[PBEsol] Mg2SrSb2 in P-3m1: long-wavelength refractive index n∞ averaged over polarisation directions = 3.201
[PBEsol] Si2P2O in Cmc2_1: long-wavelength refractive index n∞ averaged over polarisation directions = 2.824
[PBEsol] GaScYN3 in P3m1: long-wavelength refractive index n∞ averaged over polarisation directions = 3.138
[PBEsol] InScYN3 in P3m1: long-wavelength refractive index n∞ averaged over polarisation directions = 3.069